Calculated properties

Calculations on cubic aluminum phosphide (-0.8% biaxial strain in the (001) plane) with DFT (PBE) yield a theoretical density of 2.319 g/cm^3, an avg. NN distance r<sub>NN</sub> of 2.380 Å, a shortest center-to-vertex distance in the Al coordination polyhedron of 2.380 Å, a maximum first-shell Al–neighbour separation r<sub>max</sub> of 2.380 Å and an out-of-plane strain normal to (001) of 0.775 %. When unstrained AlP (cubic, F-43m) is measured, the density is 2.4 g/cm³ (300 K). Calculations on AlCrO3 (R3c) with DFT (PBE) yield a theoretical density of 4.503 g/cm^3, an avg. NN distance r<sub>NN</sub> of 1.901 Å, a unit-cell parameter a of 4.930 Å, a unit cell dimension c of 13.35 Å and an average Al-site bond length (6 nearest neighbors) of 1.945 Å. Calculations on Ru<sub>3</sub>Mn (No. 47) with DFT (PBE) yield a theoretical density of 11.15 g/cm^3, an avg. NN distance r<sub>NN</sub> of 2.624 Å, a unit-cell parameter a of 2.675 Å, a length of lattice vector b of 3.749 Å, a unit cell dimension c of 5.319 Å and an average Ru-site bond length (8 nearest neighbors) of 2.657 Å. Calculations on Ag3Sn4 (Amm2) with r2SCAN meta-GGA yield a theoretical density of 8.244 g/cm^3, an avg. NN distance r<sub>NN</sub> of 2.973 Å, a unit-cell parameter a of 3.209 Å, a length of lattice vector b of 4.554 Å, a unit cell dimension c of 22.01 Å and a mean radius of the first coordination shell around the tin site of 3.213 Å. With DFT (PBE), we obtain for TiMoN (No. 31) a theoretical density of 7.193 g/cm^3, an avg. NN distance r<sub>NN</sub> of 2.072 Å, a unit-cell parameter a of 2.966 Å, a length of lattice vector b of 5.206 Å, a unit cell dimension c of 4.719 Å and an average Mo-site bond length (3 nearest neighbors) of 2.117 Å. Calculations on ZrTa<sub>2</sub>CN<sub>2</sub> (No. 8) with DFT (PBE) yield a theoretical density of 11.00 g/cm^3, an avg. NN distance r<sub>NN</sub> of 2.118 Å, a unit-cell parameter a of 10.64 Å, a length of lattice vector b of 5.986 Å, a unit cell dimension c of 5.423 Å and a conventional unit cell angle β of 120.5 deg. Calculations on Sn2SSe (R-3m) with DFT (PBEsol) yield a theoretical density of 5.790 g/cm^3, an avg. NN distance r<sub>NN</sub> of 2.904 Å, a unit-cell parameter a of 4.137 Å, a unit cell dimension c of 20.23 Å and an average Sn-site bond length (6 nearest neighbors) of 2.924 Å. Calculations on YSc2As3 (P4/mmm) with r2SCAN meta-GGA yield a theoretical density of 5.061 g/cm^3, an avg. NN distance r<sub>NN</sub> of 2.763 Å, a unit-cell parameter a of 3.971 Å, a unit cell dimension c of 16.79 Å and an average As-site bond length (6 nearest neighbors) of 2.805 Å. With DFT (PBEsol), we obtain for iron (No. 225) (remark: doubtful) a theoretical density of 9.399 g/cm^3, an avg. NN distance r<sub>NN</sub> of 2.407 Å, a unit-cell parameter a of 3.405 Å and an average Fe-site bond length (12 nearest neighbors) of 2.407 Å. In the lab, it shows a = 3.59 Å (γ, fcc). In the lab, Fe (Im-3m) shows a density of 7897 kg/m³, or 7.897 g/cm³ (293 K). Calculations on yttrium oxytelluride (No. 139) with DFT (PBE) yield a theoretical density of 5.777 g/cm^3, an avg. NN distance r<sub>NN</sub> of 2.489 Å, a unit-cell parameter a of 3.937 Å, a unit cell dimension c of 12.51 Å and an average Y-site bond length (4 nearest neighbors) of 2.248 Å. Calculations on zirconium silicon telluride (No. 129) with DFT (PBE) yield a theoretical density of 5.965 g/cm^3, an avg. NN distance r<sub>NN</sub> of 2.792 Å, a unit-cell parameter a of 3.691 Å, a unit cell dimension c of 10.09 Å and an average Si-site bond length (8 nearest neighbors) of 2.716 Å. Experimentally, it has a density of 6.309 g/cm³ (tetragonal, X-ray density from lattice parameters) and a = 3.69, c = 9.496 Å (tetragonal, single crystal). With r2SCAN meta-GGA, we obtain for cubic potassium hexabromostannate (-0.8% biaxial strain in the (001) plane) a theoretical density of 3.762 g/cm^3, an avg. NN distance r<sub>NN</sub> of 2.862 Å, a shortest center-to-vertex distance in the Br coordination polyhedron of 2.611 Å, a maximum first-shell Br–neighbour separation r<sub>max</sub> of 2.621 Å and an out-of-plane strain normal to (001) of 0.873 %. When unstrained K2SnBr6 (phase not stated) is measured, the density is 3.783 g/cm³. Calculations on CuPt<sub>2</sub> (No. 140) with DFT (PBEsol) yield a theoretical density of 17.80 g/cm^3, an avg. NN distance r<sub>NN</sub> of 2.480 Å, a unit-cell parameter a of 6.079 Å, a unit cell dimension c of 4.580 Å and an average Pt-site bond length (5 nearest neighbors) of 2.585 Å. With DFT (PBE), we obtain for Zn<sub>2</sub>CdMgSe<sub>4</sub> (No. 6) a theoretical density of 4.683 g/cm^3, an avg. NN distance r<sub>NN</sub> of 2.519 Å, a unit-cell parameter a of 5.904 Å, a length of lattice vector b of 4.172 Å, a unit cell dimension c of 8.398 Å and a conventional unit cell angle β of 90.02 deg. With DFT (PBEsol), we obtain for PtLa<sub>2</sub>O<sub>4</sub> (No. 139) a theoretical density of 8.715 g/cm^3, an avg. NN distance r<sub>NN</sub> of 2.216 Å, a unit-cell parameter a of 4.033 Å, a unit cell dimension c of 12.58 Å and an average Pt-site bond length (4 nearest neighbors) of 2.016 Å. With DFT (PBE), we obtain for LuY<sub>3</sub>O<sub>6</sub> (No. 146) a theoretical density of 6.160 g/cm^3, an avg. NN distance r<sub>NN</sub> of 2.224 Å, a unit-cell parameter a of 5.764 Å, a unit cell dimension c of 15.11 Å and an average Lu-site bond length (6 nearest neighbors) of 2.265 Å. With DFT (PBEsol), we obtain for SnMoO<sub>4</sub> (No. 31) a theoretical density of 6.546 g/cm^3, an avg. NN distance r<sub>NN</sub> of 2.020 Å, a unit-cell parameter a of 3.194 Å, a length of lattice vector b of 9.385 Å, a unit cell dimension c of 4.717 Å and an average Mo-site bond length (6 nearest neighbors) of 2.022 Å. Calculations on hafnium titanate (No. 14) with DFT-LDA yield a theoretical density of 7.256 g/cm^3, an avg. NN distance r<sub>NN</sub> of 1.955 Å, a unit-cell parameter a of 5.547 Å, a length of lattice vector b of 4.685 Å, a unit cell dimension c of 5.564 Å and a conventional unit cell angle β of 113.2 deg. In experiments on HfTiO4 (Pbcn), the density is 7.21 g/cm³. With DFT (PBE), we obtain for Al<sub>2</sub>GaScO<sub>6</sub> (No. 164) a theoretical density of 4.283 g/cm^3, an avg. NN distance r<sub>NN</sub> of 1.920 Å, a unit-cell parameter a of 3.172 Å, a unit cell dimension c of 11.77 Å and an average Ga-site bond length (6 nearest neighbors) of 2.079 Å. With DFT (PBEsol), we obtain for TaRuBa<sub>2</sub>O<sub>6</sub> (No. 123) a theoretical density of 8.275 g/cm^3, an avg. NN distance r<sub>NN</sub> of 2.144 Å, a unit-cell parameter a of 4.041 Å, a unit cell dimension c of 8.019 Å and an average Ru-site bond length (6 nearest neighbors) of 2.031 Å. With DFT (PBE), we obtain for TiCa<sub>2</sub>SiO<sub>6</sub> (No. 225) (-1.2% uniaxial strain along [001]) a theoretical density of 4.016 g/cm^3, an avg. NN distance r<sub>NN</sub> of 1.971 Å, a shortest center-to-vertex distance in the Ti coordination polyhedron of 1.926 Å, a maximum first-shell Ti–neighbour separation r<sub>max</sub> of 1.955 Å and an average Poisson strain of 0.328 %. With DFT (PBEsol), we obtain for Zr<sub>2</sub>SrBaO<sub>6</sub> (No. 187) a theoretical density of 5.220 g/cm^3, an avg. NN distance r<sub>NN</sub> of 2.255 Å, a unit-cell parameter a of 5.784 Å, a unit cell dimension c of 5.527 Å and an average O-site bond length (2 nearest neighbors) of 2.096 Å. With DFT (PBEsol), we obtain for GaSc<sub>3</sub>Y<sub>4</sub>N<sub>8</sub> (No. 10) a theoretical density of 5.556 g/cm^3, an avg. NN distance r<sub>NN</sub> of 2.276 Å, a unit-cell parameter a of 5.697 Å, a length of lattice vector b of 3.280 Å, a unit cell dimension c of 10.88 Å and a conventional unit cell angle β of 98.73 deg. Calculations on VSnS4 (Cmmm) with DFT (PBEsol) yield a theoretical density of 4.089 g/cm^3, an avg. NN distance r<sub>NN</sub> of 2.373 Å, a unit-cell parameter a of 8.042 Å, a length of lattice vector b of 8.059 Å, a unit cell dimension c of 3.733 Å and an average V-site bond length (6 nearest neighbors) of 2.349 Å. Calculations on Ga<sub>2</sub>TeSe (No. 160) with PBE+D3(BJ) yield a theoretical density of 5.310 g/cm^3, an avg. NN distance r<sub>NN</sub> of 2.513 Å, a unit-cell parameter a of 3.936 Å, a unit cell dimension c of 48.39 Å and an average Ga-site bond length (4 nearest neighbors) of 2.548 Å. With DFT (PBE), we obtain for B1 indium phosphide a theoretical density of 5.703 g/cm^3, an avg. NN distance r<sub>NN</sub> of 2.769 Å, a unit-cell parameter a of 5.537 Å and a minimum distance from In to any other atom of 2.769 Å. Measurements on InP (F-43m) find a density of 4.787 g/cm³ (300 K). With DFT-LDA, we obtain for corundum-type indium oxide (No. 167) a theoretical density of 7.450 g/cm^3, an avg. NN distance r<sub>NN</sub> of 2.110 Å, a unit-cell parameter a of 5.462 Å, a unit cell dimension c of 14.37 Å and an average In-site bond length (6 nearest neighbors) of 2.173 Å. Experimentally, it has a density of 7.3115 g/cm³ (α, corundum) and a = 5.49, c = 14.52 Å (corundum type). Calculations on Sn<sub>2</sub>ZnMgO<sub>6</sub> (No. 146) with DFT (PBE) yield a theoretical density of 5.951 g/cm^3, an avg. NN distance r<sub>NN</sub> of 2.056 Å, a unit-cell parameter a of 5.347 Å, a unit cell dimension c of 14.30 Å and an average Mg-site bond length (6 nearest neighbors) of 2.148 Å. Calculations on Al<sub>2</sub>Ga<sub>3</sub>BiN<sub>6</sub> (No. 156) with DFT (PBE) yield a theoretical density of 6.089 g/cm^3, an avg. NN distance r<sub>NN</sub> of 1.973 Å, a unit-cell parameter a of 3.248 Å, a unit cell dimension c of 16.60 Å and an average Bi-site bond length (4 nearest neighbors) of 2.368 Å. With rev-vdW-DF2, we obtain for Re<sub>4</sub>Se<sub>3</sub>Te<sub>5</sub> (No. 156) a theoretical density of 9.429 g/cm^3, an avg. NN distance r<sub>NN</sub> of 2.618 Å, a unit-cell parameter a of 3.553 Å, a unit cell dimension c of 26.10 Å and an average Re-site bond length (6 nearest neighbors) of 2.639 Å. Calculations on Pt<sub>4</sub>ZrHf (No. 216) with DFT (PBEsol) yield a theoretical density of 17.11 g/cm^3, an avg. NN distance r<sub>NN</sub> of 2.772 Å, a unit-cell parameter a of 7.414 Å and an average Hf-site bond length (16 nearest neighbors) of 3.108 Å. With DFT (PBEsol), we obtain for CuAu-ordered GaInSb<sub>2</sub> a theoretical density of 5.638 g/cm^3, an avg. NN distance r<sub>NN</sub> of 2.706 Å, a unit-cell parameter a of 4.462 Å, a unit cell dimension c of 6.333 Å and a minimum distance from Ga to any other atom of 2.674 Å.